With HSE, we obtain for orthorhombic FeLiO4Sn in Imma an E_form of -1.8 eV atom⁻¹.